intermetallic Os2Al3 [I4/mmm, #139], Al excess of 0.2 at.%
functional: RPBE + dilute-defect thermodynamics
remark: the same calculation in r2SCAN missed its lab check on diffusion in compounds; uses lower magnetic states in which it wasn't relaxed
effective activation energy at 300 °C of diffusion by the Al vacancy, formation plus migration (in the basal plane): 3.56 eV
effective activation energy at 300 °C of diffusion by the Al antisite-vacancy pair, formation plus migration (in the basal plane): 2.61 eV
effective activation energy at 300 °C of diffusion by the Os antisite-vacancy pair, formation plus migration (in the basal plane): 6.04 eV
effective activation energy at 300 °C of diffusion by the Al interstitial, formation plus migration (in the basal plane): 4.30 eV

the aqueous oxidation of the Si-Si bond of SiH(OH)-SiH2 in the ring SiH(OH)(SiH2)3 (a cluster model of amorphous silicon) by peracetic acid, 3 further explicit waters, etchant at 1 mol/L, multistep oxidation
functional: LC-ωPBE-D3(BJ)/SMD//B3LYP-D4
remark: this method missed its lab check; the change with temperature is unreliable
log10 of the Eyring rate per bond in s⁻¹ (80 °C, 1 mol/L of etchant): -1.5

the gas-phase ligand exchange AlCl3 + SiH2I2 → AlCl2I + SiH2ClI
functional: transition-state theory with Eckart tunneling on ωB97M-V//ωB97X-D3(BJ)
remark: not checked against measurements
log10 of the rate constant in cm³ molecule⁻¹ s⁻¹ (100 °C, high-pressure limit): -20.5
log10 of the rate constant in cm³ molecule⁻¹ s⁻¹ (200 °C, high-pressure limit): -19.3
log10 of the rate constant in cm³ molecule⁻¹ s⁻¹ (300 °C, high-pressure limit): -18.5
log10 of the rate constant in cm³ molecule⁻¹ s⁻¹ (400 °C, high-pressure limit): -17.9

As dangling-bond defect (two As–Ga back bonds, one As–Al) in the interfacial region of Al2O3 on As-terminated GaAs(001), 1.0 Å into the GaAs from interface 2, the lower As-terminated (001) face of GaAs against Al2O3, total charge 0, reaction: As-H → bare As + H in a nearby bond
functional: HSE06
remark: one path at one site in one model; the bonds that change differ from those named; the products have a lower arrangement; not checked against measurements
reverse barrier: 0.51 eV
reaction energy (final less initial state): 1.18 eV

gas-phase dissociative electron attachment e⁻ + Mo(NtBu)2Cl → Mo(NtBu)2 + Cl⁻
functional: PBE0-D3(BJ)//ωB97X-D3(BJ)
remark: not checked against measurements; a ground state's spin is unsure
thermochemical threshold energy at 0 K: 1.23 eV

entrance-channel complex of the gas-phase MoBr4 + Si2H6 → Mo(SiH3)Br3 + SiH3Br silylation, spin multiplicity 3
functional: ωB97X-D3(BJ)
entropy at 298 K and 1 bar relative to the separated reactants: -141.8 J/(mol K)
Mo-H distance (additional bond between the two reactants): 1.96 Å
Mo-H Mayer bond order (additional bond between the two reactants): 0.25
total Hirshfeld charge on the first reactant's atoms: -0.01 e
net spin population on the first reactant's atoms: 1.97

the reaction SiCl3CH3* → CH3* + SiCl3* on Si-terminated ZrSi2(021) (axes c < a < b)
functional: harmonic transition-state theory on r2SCAN+rVV10//rev-vdW-DF2
remark: the same calculation in rev-vdW-DF2 missed its lab check on barriers
log10 of the forward rate constant in s⁻¹ (200 °C): -7.1
log10 of the forward rate constant in s⁻¹ (300 °C): -3.8
log10 of the forward rate constant in s⁻¹ (400 °C): -1.4
log10 of the backward rate constant in s⁻¹ (300 °C, per site at unit coverages): -14.2
log10 of the reaction probability per collision from the gas (300 °C): -16.6

gas-phase dissociative electron attachment e⁻ + BMe2Cl → BMeCl + CH3⁻
functional: r2SCAN-D4//ωB97X-D3(BJ)
remark: not checked against measurements
thermochemical threshold energy at 0 K: 4.26 eV

gaseous Ru(OMe)2, name: dimethoxoruthenium
functional: B2GP-PLYP-D3(BJ)//ωB97X-D3(BJ)
remark: not checked against measurements; a ground state's spin is unsure
adiabatic ionization energy: 7.42 eV

CuAl2 [I4/mcm], free-standing 0.99 nm thick (110) film, 9 atomic layers, both faces Al-terminated and cut 1.35 Å above the next Al layer, with 4.9 N atoms/nm² adsorbed in an ordered layer on the top face
functional: r2SCAN
remark: not checked against measurements
adsorption energy per N atom (against ½ N2, negative if bound, without zero-point energy): -0.92 eV

Lu5Ni2In4 [Pbam], r2SCAN structure, axes c < a < b
functional: PBEsol
product ρλ of resistivity and mean free path (constant mean free path, along a): 25.8 ×10⁻¹⁶ Ω m²
product ρλ of resistivity and mean free path (constant mean free path, along b): 42.1 ×10⁻¹⁶ Ω m²
product ρλ of resistivity and mean free path (constant mean free path, along c): 12.3 ×10⁻¹⁶ Ω m²
product ρλ of resistivity and mean free path (constant mean free path, from the conductivity's mean over directions): 20.9 ×10⁻¹⁶ Ω m²

an isolated pair of neutral Cr and Sn atoms, lowest electronic state found, relative to the separate atoms
functional: scalar-relativistic LDA
remark: not checked against measurements
interaction energy (2.2 Å apart): -1.404 eV
interaction energy (2.4 Å apart): -2.008 eV

EtI adsorbed on W(110), with half a layer of O in threefold hollows (2×1), molecular adsorption, coverage 0.88 nm⁻²
functional: r2SCAN+rVV10
deformation energy of the surface: 0.13 eV
deformation energy of the adsorbate: 0.03 eV
interaction energy of the deformed adsorbate and surface: -1.11 eV
nonlocal dispersion term of the adsorption energy: -0.48 eV

V_O–2H complex near the interface of a-Al2O3 on a-InGa3Zn2O8, a-InGa3Zn2O8 side of interface 1, d = 0.3 Å
functional: HISS
remark: one site in one model; shallow levels aren't counted; the passivant doesn't stay bonded at the defect; a nearby site is lower; a lower state of another sort isn't counted; includes a wider rearrangement of the stack; its depth differs with its charge
stable charge with the Fermi level at the VBM of amorphous InGa3Zn2O8: 4 e
stable charge with the Fermi level at the CBM of amorphous InGa3Zn2O8: 2 e

zinc-blende AlAs [F-43m], Mn on Al's site, in the growth that favours it most, with chemical potentials relative to the elements of -0.51 eV for Mn and -0.73 eV for Al
functional: r2SCAN with HSE06 band edges
remark: not checked against measurements
formation energy with Fermi level at valence band top (charge 0): 1.09 eV
formation energy with Fermi level at valence band top (charge -1): 1.80 eV
formation energy with Fermi level in mid gap: 0.75 eV

a-Si3N4 with 4.3 NH2/nm² and 4.3 NH/nm², etch step (*N)2SiF2 + HF(g) → (*N)SiF3 + *NH (HF breaking the Si-N back bond; once the site has reacted with 1 HF; the site also has a dative bond to *NH), at the Si that starts bonded to F at 1.64, F at 1.68, N at 1.86, N at 1.96 and N at 1.97 Å, whose 1.86 Å bond breaks, 1.16 nm² cell
functional: RPBE//r2SCAN+rVV10
remark: not checked against measurements; its edge-sharing tetrahedra may be unusually reactive; one patch of a glass that a learned potential made; one site of one small amorphous model; the surface is metastable, as it has a lower form
reaction energy (from the separated reactants to the product): -0.15 eV

InGaZnO4 [P2/m], Zn on Ga's site next to Zn on Ga's site, Ga and Zn ordered in rows, charge -1, spin 1/2, about Cs symmetry, nucleus: In with 6 O at 2.16 to 2.21 Å, 3.28 Å from the atom with the most spin
functional: r2SCAN on HSE06 geometries
quadrupole coupling eQVzz/h of ¹¹⁵In: 142 MHz
net spin on the atom (in its Voronoi cell): -0.002 electrons

CHCCCH2CHC adsorbed on the Rh (211) facet
functional: rev-vdW-DF2
remark: this method missed its lab check
formation energy (against CH4(g) and H2(g)): 5.40 eV

two-atom system of uncharged Ar and Zn in free space, lowest state found, E(AB) − E(A) − E(B)
functional: scalar-relativistic ωB97M-V
remark: not checked against measurements
interaction energy (1.8 Å apart): 4.320 eV
interaction energy (2 Å apart): 2.396 eV
interaction energy (2.2 Å apart): 1.377 eV
interaction energy (2.4 Å apart): 0.796 eV
interaction energy (2.6 Å apart): 0.452 eV
interaction energy (2.8 Å apart): 0.248 eV

gas-phase reaction Hf(OEt)4 + H2O → Hf(OH)(OEt)3 + EtOH
functional: transition-state theory on ωB97M(2)//PBE0-D3(BJ)
remark: not checked against measurements; the saddle lies below the separated products; the reactants first form a complex; the barrier from the reactants' complex may be much higher
log10 of the rate per molecule in s⁻¹ under 100 Pa of the co-reactant (200 °C): 2.1
log10 of the rate per molecule in s⁻¹ under 100 Pa of the co-reactant (300 °C): 1.9
log10 of the rate per molecule in s⁻¹ under 100 Pa of the co-reactant (400 °C): 1.9

formation of RhHClI(CO)2 from RhCl(CO)2 and HI by gas-phase oxidative addition
functional: ωB97X-D3(BJ)
I-H distance (broken bond, in the product): 2.94 Å
I-H Mayer bond order (broken bond, in the product): 0.00
Rh-I distance (new bond in the product): 2.58 Å
Rh-I Mayer bond order (new bond in the product): 0.98
Rh-H distance (new bond in the product): 1.49 Å
Rh-H Mayer bond order (new bond in the product): 0.94

the gas-phase dissociative electron attachment e⁻ + SnCl2(NEtMe) → SnCl2 + NEtMe⁻
functional: PBE0-D3(BJ)//ωB97X-D3(BJ)
remark: not checked against measurements
thermochemical threshold energy at 0 K: 0.56 eV

MFM capacitor of tetragonal (P4mm) BaTiO3 (001) with its Rh-terminated RhAl(001) top and bottom electrodes shorted, 17 cation planes thick, ending in TiO2, CsCl-type RhAl strained to fit the film, abrupt single-domain model, at the interface that the polarization points toward
functional: r2SCAN+rVV10
remark: not checked against measurements; the electrode is strained by up to 5.7%
areal density of contacts from the film's O to the electrode's Rh: 12.7 per nm²
shortest length of contacts from the film's O to the electrode's Rh: 2.09 Å
mean length of contacts from the film's O to the electrode's Rh: 2.09 Å
areal density of contacts from the film's Ti to the electrode's Rh: 25.4 per nm²
shortest length of contacts from the film's Ti to the electrode's Rh: 2.82 Å
mean length of contacts from the film's Ti to the electrode's Rh: 2.82 Å

gas-phase dissociative ionization e⁻ + GeMe3(NHtBu) → GeMe3 + NHtBu⁺ (rearranged) + 2 e⁻
functional: B2GP-PLYP-D3(BJ)//ωB97X-D3(BJ)
remark: not checked against measurements
thermochemical threshold energy at 0 K: 8.48 eV

two-atom system of uncharged Na and Tc in free space, lowest state found, E(AB) − E(A) − E(B)
functional: scalar-relativistic PBE0
remark: not checked against measurements
interaction energy (1.8 Å apart): 3.376 eV
interaction energy (2 Å apart): 1.256 eV
interaction energy (2.2 Å apart): 0.114 eV
interaction energy (2.4 Å apart): -0.498 eV

2H-AlN, C dopant on a N site (CN), total magnetic moment 0 μB for q = +5 and 1 μB for q = +4, metastable configuration at q = +4
functional: HSE06
remark: it has rearranged away from the named sites; an unsure charge correction; such values missed their lab check
relaxation energy (charge +5, from the geometry of charge +4): 1.02 eV
Huang Rhys factor (charge +5, from the geometry of charge +4): 25
effective phonon energy (charge +5, along the +5/+4 configuration coordinate): 35 meV
relaxation energy (charge +4, from the geometry of charge +5): 1.11 eV
Huang Rhys factor (charge +4, from the geometry of charge +5): 23
effective phonon energy (charge +4, along the +5/+4 configuration coordinate): 43 meV

Si dangling bond (backed by two Si and one O) with added F near the interface of SiO2 on Si(001) (model 3), depth in Si = 0.8 Å, relative to interface 2
functional: HSE06
remark: one site in one model
net spin moment (charge state 0): 0.00 μB
length of the F atom's shortest bond, to Si (charge state 0): 1.595 Å
intrinsic atomic orbital (IAO) charge of the F atom (charge state 0): -0.54 e

Ru–ring bond cleavage in adsorbed Ru(cyclo[CCHCHCHCHCH]) on Ru(10-15), giving Ru* and cyclo[CCHCHCHCHCH]*
functional: harmonic transition-state theory on r2SCAN+rVV10//rev-vdW-DF2
remark: the same calculation in rev-vdW-DF2 missed its lab check on barriers; no saddle, and the path may rise further
log10 of the forward rate constant in s⁻¹ (200 °C): 8.8
log10 of the forward rate constant in s⁻¹ (300 °C): 9.4
log10 of the forward rate constant in s⁻¹ (400 °C): 9.9
log10 of the backward rate constant in s⁻¹ (300 °C, per site at unit coverages): 8.4

Li-Si co-doped wurtzite AlN with 2.08% Li and 4.17% Si on the cation sites, fully relaxed, single Al45Si2LiN48 SQS, single domain
functional: LDA
remark: the same calculation in r2SCAN+rVV10 missed its lab check
piezoelectric constant d33: 6.2 pm/V
piezoelectric constant d31: -2.5 pm/V
piezoelectric constant d15: -3.2 pm/V
piezoelectric constant d33,f of a clamped film (along c): 4.62 pm/V

vacuum-separated HfO2 (110) slab containing 6 cation planes and constructed from the tetragonal structure (space group P42/nmc), hkl relative to a 3.6 Å × 3.6 Å × 5.2 Å cell, unpassivated, symmetry enforced
functional: r2SCAN+rVV10
remark: not checked against measurements; keeps its phase only while its symmetry is held
surface stress along the cell's 5.04 Å edge (positive if tensile): 4.36 N/m
surface stress perpendicular to the cell's 5.04 Å edge (positive if tensile): 6.72 N/m
magnitude of the shear surface stress along the cell's 5.04 Å edge: 0.02 N/m

gas-phase dissociative electron attachment e⁻ + TaCl5(PMe3) → TaCl5⁻ + PMe3
functional: r2SCAN-D4//ωB97X-D3(BJ)
remark: not checked against measurements
thermochemical threshold energy at 0 K: -0.98 eV

an isolated pair of neutral Mn and Se atoms, lowest electronic state found, classical scattering by the repulsive part of the potential, by centre-of-mass energy
functional: scalar-relativistic Hartree-Fock
remark: not checked against measurements
momentum-transfer cross section (at 100 eV): 3.90 Å²
momentum-transfer cross section (at 300 eV): 2.38 Å²
momentum-transfer cross section (at 1000 eV): 1.23 Å²
momentum-transfer cross section (at 3000 eV): 0.610 Å²